Calculated properties

We ran HSE06 hybrid DFT on Al incorporated on the Ge sublattice (Al<sub>Ge</sub>) in ordered Ge<sub>0.25</sub>Si<sub>0.75</sub> (space group No. 115) (an ordered alloy, with the pure elements as reservoirs) (remark: not checked against measurements) and found that its formation energy with Fermi level in mid gap is 0.71 eV, its most stable charge with Fermi level in mid gap is -1 e, its formation energy with Fermi level at valence band top (charge 0) is 0.99 eV and its formation energy with Fermi level at valence band top (charge -1) is 1.17 eV.

We ran HSE06 hybrid DFT on Si incorporated on the In sublattice (Si<sub>In</sub>) in zinc-blende indium phosphide (space group No. 216) (with the pure elements as reservoirs) (remark: not checked against measurements) and found that its formation energy with Fermi level in mid gap is 0.42 eV, its most stable charge with Fermi level in mid gap is 1 e and its formation energy with Fermi level at valence band top (charge +1) is -0.29 eV.

When Ag incorporated on the In sublattice (Ag<sub>In</sub>) in bixbyite indium oxide (space group No. 206) (on the 24d site with 6 O neighbours at a mean 2.19 Å, with the pure elements as reservoirs) is calculated with r²SCAN with HSE06 band edges (remark: not checked against measurements), the formation energy with Fermi level in mid gap is 5.06 eV and the most stable charge with Fermi level in mid gap is 0.00 e.

We ran r²SCAN+rVV10 with HSE06 band edges on Te incorporated on the Sb sublattice (Te<sub>Sb</sub>) in cubic aluminum antimonide (with the pure elements as reservoirs) (remark: not checked against measurements) and found that its formation energy with Fermi level in mid gap is -0.02 eV and its most stable charge with Fermi level in mid gap is 1 e.

We ran r²SCAN with HSE06 band edges on N incorporated on the O sublattice (N<sub>O</sub>) in rock-salt magnesium oxide (with the pure elements as reservoirs) (remark: not checked against measurements) and found that its formation energy with Fermi level in mid gap is 5.42 eV and its most stable charge with Fermi level in mid gap is -1 e.

When La on Mo's site in 2H-MoS2 (space group P63/mmc) (with the pure elements as reservoirs) is calculated with HSE06 hybrid DFT (remark: not converged with the cell's size; a hybrid suits this metal reservoir poorly; not checked against measurements), the formation energy with Fermi level in mid gap is 2.09 eV, the most stable charge with Fermi level in mid gap is -2 e, the formation energy with Fermi level at valence band top (charge 0) is 2.54 eV, the formation energy with Fermi level at valence band top (charge -1) is 2.85 eV and the formation energy with Fermi level at valence band top (charge -2) is 3.54 eV.

When In incorporated on the Nb sublattice (In<sub>Nb</sub>) in B-niobium pentoxide (space group No. 15) (with the pure elements as reservoirs) is calculated with rev-vdW-DF2 with HSE06 band edges (remark: not checked against measurements), the formation energy with Fermi level in mid gap is 6.14 eV and the most stable charge with Fermi level in mid gap is -2 e.

When Y on W's site in WO3 (space group P21/c) (with the pure elements as reservoirs) is calculated with r²SCAN with HSE06 band edges (remark: not checked against measurements), the formation energy with Fermi level in mid gap is 2.13 eV and the most stable charge with Fermi level in mid gap is -3 e.

When Bi incorporated on the B sublattice (Bi<sub>B</sub>) in h-boron nitride (space group No. 194) (with the pure elements as reservoirs) is calculated with r²SCAN+rVV10 with HSE06 band edges (remark: not converged with the cell's size; not checked against measurements), the formation energy with Fermi level in mid gap is 7.54 eV and the most stable charge with Fermi level in mid gap is 0.00 e.

We ran rev-vdW-DF2 with HSE06 band edges on Li incorporated on the Zr sublattice (Li<sub>Zr</sub>) in monoclinic zirconia (with the pure elements as reservoirs) (remark: an unsure finite-size correction; not checked against measurements) and found that its formation energy with Fermi level in mid gap is 6.81 eV and its most stable charge with Fermi level in mid gap is -3 e.

We ran r²SCAN with HSE06 band edges on Pd at an interstitial site (Pd<sub>i</sub>) in monoclinic hafnium oxide (space group No. 14) (with the pure elements as reservoirs) (remark: a lower state may be missing; not checked against measurements) and found that its formation energy with Fermi level in mid gap is 3.99 eV and its most stable charge with Fermi level in mid gap is 2 e.

When C incorporated on the Zn sublattice (C<sub>Zn</sub>) in wurtzite zinc oxide (with the pure elements as reservoirs) is calculated with HSE06 hybrid DFT (remark: not checked against measurements), the formation energy with Fermi level in mid gap is 2.02 eV, the most stable charge with Fermi level in mid gap is 2 e and the formation energy with Fermi level at valence band top (charge +2) is -0.53 eV.